Compound & Symmetry & Case & Method & Remark & Total spin-up minus spin-down population of the O atoms [electrons] & Total spin-up minus spin-down population of the Sc atoms [electrons] & Total spin-up minus spin-down population of the Si atoms [electrons] \\
\hline
quartz (silica) & P3$_{2}$21, No. 154 & $\mathrm{Sc_{Si}}$ center, Q = +1, S = 1, ~C1 & r²SCAN on HSE06 geometries & a lower, rearranged state exists & 2.03 & -0.02 & -0.01 \\